DFT results

[DD-r2SCANH] zinc tin mercury sulfide (Zn3SnHg2S6) (space group P1, no. 1): computed electronic band gap = 1.66 eV
[DD-RSH-CAM] Sr2GeO4 (space group Ama2, no. 40): computed electronic band gap = 6.68 eV